Calculated properties

SnHgCs2Se4 (space group I-4, No. 82) by PBEsol → electron effective mass 0.28 m₀
Cs2SeI4 (space group I4/mmm, No. 139) by HISS → electron effective mass 0.57 m₀
ZrZn2O4 (space group Imma, No. 74) by r²SCAN → electron effective mass 0.36 m₀
RbGeSbBr6 (space group P312, No. 149) by MS-B86bl → electron effective mass 0.83 m₀
Zn5CdMgSe7 (space group R3m, No. 160) by PBEsol → electron effective mass 0.10 m₀
KRbCsP (space group F-43m, No. 216) by PBEsol → electron effective mass 0.16 m₀
NaGaIn2Cl6 (space group R-3) by r2SCAN+SOC → electron effective mass 0.71 m₀
ordered K0.5Rb1.5TlI3 (space group C2, No. 5) by r²SCAN (remark: doubtful) → electron effective mass 0.47 m₀
CdSn2IBr5 (space group Cm) by HSE06 (remark: doubtful) → electron effective mass 0.47 m₀
Zn2BeMgSe4 (space group P3m1, No. 156) by r²SCAN → electron effective mass 0.17 m₀
HfMg4GeO8 (space group F-43m, No. 216) by MGGAC → electron effective mass 0.37 m₀
Mg4SbPN6 (space group Cm, No. 8) by r²SCAN → electron effective mass 0.33 m₀
GaBr2I (space group C2/m, No. 12) by LDA → electron effective mass 0.39 m₀
Sn2Sb2STe4 (space group P-3m1, No. 164) by LAK → electron effective mass 0.13 m₀
PtPbBaO3 (space group C2/m, No. 12) by r²SCAN (remark: doubtful) → electron effective mass 0.45 m₀
Hg2Be3Se3Te2 (space group Cm, No. 8) by PBEsol → electron effective mass 0.12 m₀